{"formula": "unpassivated Si(100) p(2×2) surface with buckled dimers", "case": "reaction SiCl3* → SiCl2* + Cl* (further dissociation; following Si2Cl6 → SiCl3* + SiCl3*; the grafted Si is bonded to one Si of the surface; SiCl3 = trichlorosilyl), 1.18 nm² surface cell", "xc": "rev-vdW-DF2//r2SCAN+rVV10", "remark": "not checked against measurements; the path was followed in a higher electronic state", "activation barrier [eV]": 0.71, "reverse barrier [eV]": 1.14}
{"formula": "the reaction Mo(N(CH3)2)4* → Mo(CH3NCH2)(N(CH3)2)3* + H* on Si-terminated tetragonal MoSi2(112) precovered with 4.8 H per nm²", "case": "1.65 nm² cell", "xc": "rev-vdW-DF2", "remark": "this method missed its lab check on clean surfaces' barriers; the surface itself rearranges; any barrier to entering the layer is left out", "energy of the transition state relative to the gas-phase reactant [eV]": -2.24}
{"formula": "formation of RhH(CH2CHCH2)(SiCl3)(CO)2 from Rh(CH2CHCH2)(CO)2 and SiHCl3 by gas-phase oxidative addition", "xc": "transition-state theory with Eckart tunneling on PW6B95-D3(BJ)//ωB97X-D3(BJ)", "remark": "the same calculation in ωB97M-V missed its lab check on rates; overstated, as the saddle lies below the reactants; may be far slower at low pressure", "log10 of the rate constant in cm³ molecule⁻¹ s⁻¹ (100 °C, high-pressure limit)": -16.3, "log10 of the rate constant in cm³ molecule⁻¹ s⁻¹ (200 °C, high-pressure limit)": -16.1, "log10 of the rate constant in cm³ molecule⁻¹ s⁻¹ (300 °C, high-pressure limit)": -16.0, "log10 of the rate constant in cm³ molecule⁻¹ s⁻¹ (400 °C, high-pressure limit)": -16.0}
{"formula": "clean wz-ZnO(10-10) surface", "case": "surface Zn atom (bonded to 3 O, and to F of the adsorbate; level with the adsorbate-free surface's top heavy atom) beside reacted ClF3 (split into ClF2 (on O and Zn) and F (on Zn)), 0.75 nm⁻² coverage", "xc": "PBEsol ΔSCF on r2SCAN+rVV10 geometries", "remark": "its lab check passed, but had no case like this; other products may be lower", "core-level Zn 2p3/2 binding-energy shift (relative to the substrate's own line) [eV]": 0.15}